1. beta-V3S: DFT (r2SCAN) unscreened plasma energy of the conduction electrons 1.89 eV, lowest principal unscreened plasma frequency 1.83 eV, lowest volume plasmon energy E_p 23.12 eV, solar absorptance of an opaque sample 37 %, daylight transmittance of a 10 nm film 15 %, energy width ΔE of the hyperbolic window 0.00 eV
2. trigonal ordered Ta1.5Nb0.5CAs (P3m1): DFT (r2SCAN) unscreened plasma energy of the conduction electrons 5.27 eV, lowest principal unscreened plasma frequency 5.11 eV, lowest volume plasmon energy E_p 22.18 eV, plasmonic figure of merit −ε′/ε″ at 633 nm 0.02, solar absorptance of an opaque sample 43 %, daylight transmittance of a 10 nm film 24 %
3. monoclinic Ca2PdSn3 (Cm): DFT (r2SCAN) unscreened plasma energy of the conduction electrons 3.14 eV, lowest principal unscreened plasma frequency 2.63 eV, lowest volume plasmon energy E_p 12.69 eV, solar absorptance of an opaque sample 43 %, daylight transmittance of a 10 nm film 22 %, energy width ΔE of the hyperbolic window 0.00 eV
4. tetragonal BaNiRuAs2 (I-4m2): DFT (r2SCAN) unscreened plasma energy of the conduction electrons 3.74 eV, lowest principal unscreened plasma frequency 2.96 eV, lowest volume plasmon energy E_p 13.04 eV, plasmonic figure of merit −ε′/ε″ at 633 nm 0.05, solar absorptance of an opaque sample 52 %, daylight transmittance of a 10 nm film 42 %